Simulation summary

According to PBEsol, the band of the rock of CH3 bonded to C (mixed with the C-C stretch of CH3 bonded to C; one mode per cell) at the reacting site before the step (O)2Hf(NEtMe)2* + H2O → (O)2Hf(NEtMe)(OH)* + HNEtMe (earlier: Hf(NEtMe)4 binds at O-H and loses NEtMe as HNEtMe, then the grafted group loses NEtMe as HNEtMe to another O-H) on OH-terminated amorphous SiO2 (4.1 OH nm⁻²) (1.5 nm² surface cell) (remark: not checked against measurements; one small patch, and a learned potential made the glass) has a per-cell infrared absorption intensity for light polarized normal to the surface of 11 km/mol.
According to PBEsol, the band of the antisymmetric Al-O stretch of O bonded to two Al and Hf (mixed with the skeletal bend at Hf bonded to Cl and three O; 3 modes per cell) at the reacting site after the step O-H* + (O)2HfCl2* → (O)3HfCl* + HCl (earlier: HfCl4 binds at O-H and loses Cl as HCl, then the grafted group loses Cl as HCl to another O-H) on hydroxylated α-Al2O3(0001) surface with 15.3 bridging OH groups per nm² (1.4 nm² surface cell) (remark: not checked against measurements; the product may have lower forms; less sure, as it couples to atoms that were held) has a per-cell infrared absorption intensity for light polarized normal to the surface of 9.9 km/mol.
According to r2SCAN+rVV10, the band of the antisymmetric C-H stretch of CH3 bonded to C (3 modes per cell) at the reacting site after the step O-H* + GaEt3 → O-GaEt2* + C2H6 on hydroxylated monoclinic HfO2(-111), with 2.3 terminal OH and 2.3 bridging OH per nm² (1.3 nm² cell) (remark: not checked against measurements; the product may have lower forms) has a per-cell infrared absorption intensity for light polarized normal to the surface of 48 km/mol.
According to r2SCAN+rVV10, the band of the bend of SiH bonded to four Mo (2 modes per cell) at the reacting site after the step SiH2* → SiH* + H* (earlier: SiH4 dissociates at its bond to H, then the fragment gives H to the face) on pristine Mo(110) (1.1 nm² surface cell) (remark: not checked against measurements; the product may have lower forms) has a per-cell infrared absorption intensity for light polarized normal to the surface of 0.0 km/mol.
According to r2SCAN+rVV10, the band of the in-plane vibration of H bonded to three Ir (the lower in wavenumber of 2 such; one mode per cell) at the reacting site before the step OMe* + H* → MeOH (earlier: MeOH dissociates at a bond to H) on pristine Ir(111) (1.0 nm² surface cell) (remark: not checked against measurements) has a per-cell infrared absorption intensity for light polarized normal to the surface of 0.0 km/mol.
According to PBEsol, the band of the scissor of NH2 bonded to two Si (one mode per cell) at the reacting site before the step N-MoF5* + NH3 → N-MoF4(NH2)* + HF (earlier: MoF6 binds at N-H and loses F as HF; one surface proton had also moved) on β-Si3N4(0001) with 6.0 NH2 and 6.0 NH per nm² (1.5 nm² cell) (remark: not checked against measurements) has a per-cell infrared absorption intensity for light polarized normal to the surface of 10 km/mol.
At the PBEsol level, the band of the bend of SiH bonded to three Si (mixed with the bend of SiH bonded to Ge and two Si; one mode per cell) beside the reacting site before the step SiH2Cl2(g) → SiHCl2* + H* (at two bonded surface atoms (bare Ge and bare Ge)) on Si(110) covered with hydrogen except at the reacting site (1.3 nm² surface cell) (remark: not checked against measurements; rough, from few k-points) shows an IR intensity per cell summed over both in-plane directions of 210 km/mol.
At the PBEsol level, the band of the symmetric La-O stretch of OH bonded to Hf and two La (mixed with the skeletal bend at Hf bonded to three Cl and three O; one mode per cell) at the reacting site after the step O-H* + HfCl4 → O-HfCl3* + HCl on hydroxylated hexagonal La2O3(0001), with 10.0 OH per nm² (1.2 nm² cell) (remark: not checked against measurements; one of several forms of this termination; the product may have lower forms; less sure, as it couples to atoms that were held) shows a per-cell infrared absorption intensity for light polarized normal to the surface of 12 km/mol.
According to rev-vdW-DF2, the band of the umbrella of CH3 bonded to C (one mode per cell) at the reacting site before the step O-H* + O-ZnEt* → (O)2Zn* + C2H6 (earlier: ZnEt2 binds at O-H and loses Et as C2H6) on OH-terminated amorphous InGaZnO4 (6.9 OH nm⁻²) (1.2 nm² surface cell) (remark: not checked against measurements; one small patch, and a learned potential made the glass) has a per-cell infrared absorption intensity for light polarized normal to the surface of 2.6 km/mol.
At the PBEsol level, the band of the symmetric C-H stretch of CH3 bonded to O (one mode per cell) at the reacting site before the step OMe* + H* → MeOH (earlier: MeOH dissociates at a bond to H) on pristine Ru(0001) (1.0 nm² surface cell) (remark: not checked against measurements) shows a per-cell infrared absorption intensity for light polarized normal to the surface of 18 km/mol.
According to r2SCAN+rVV10, the band of the bend of OH bonded to Hf and Zr (the higher in wavenumber of 2 such; one mode per cell) at the reacting site after the step O-H* + HfCl4 → O-HfCl3* + HCl on hydroxylated monoclinic ZrO2(-111), with 4.5 bridging OH per nm² (1.3 nm² cell) (remark: not checked against measurements; the product may have lower forms) has a per-cell infrared absorption intensity for light polarized normal to the surface of 55 km/mol.
At the rev-vdW-DF2 level, the band of the bend of CH bonded to two C and Co (the 2nd highest in wavenumber of 6 such; one mode per cell) at the reacting site after the step CoCp(CO)2 → Co(C5H5)(CO)* + CO* on pristine Rh(111) (1.0 nm² surface cell) (remark: not checked against measurements; the product may have lower forms) shows a per-cell infrared absorption intensity for light polarized normal to the surface of 0.0 km/mol.